First-principles data

Task: estimate the HSE result for Sn substituting for Sc in Sc6MoO12 [R-3] (1 in 18).
Answer: length of lattice vector a 9.255 Å, unit-cell edge length c 8.703 Å, ⟨d⟩ from the doped site to its 6 NNs 2.089 Å and ΔV_atom/V_atom 0.242 %

Q: What does r²SCAN give for TiV2Ir [F-43m]?
A: The length of lattice vector a is 6.058 Å.